First-principles data

[r²SCAN+rVV10] BiNb2Ta (space group #131) (remark: with spin-orbit coupling): decomposition energy (negative if stable) = 84 meV per atom
[r²SCAN+rVV10] Bi3TlTe2I6 (space group #5): decomposition energy (negative if stable) = 38 meV per atom
[r²SCAN+U] TaFePb2O6 (space group #146) (remark: with spin-orbit coupling): decomposition energy (negative if stable) = 46 meV per atom
[DFT-r2SCAN] Zr4ScB4C3 (space group #164): decomposition energy (negative if stable) = 42 meV per atom, E_coh per atom = 7.16 eV per atom, DOS(E_F) = 0.16 per eV per atom
[r²SCAN+rVV10] ZrNb2WO4(AsO4)4 (space group P4): decomposition energy (negative if stable) = 39 meV per atom
[r²SCAN+U] HgCu2Rb4O4 (space group #12): decomposition energy (negative if stable) = 41 meV per atom
[r²SCAN+rVV10] Co2Ge3Te3 (space group #148): decomposition energy (negative if stable) = 20 meV per atom
[r²SCAN+rVV10] rhombohedral Sb2Te3 (space group R-3m): decomposition energy (negative if stable) = -36 meV per atom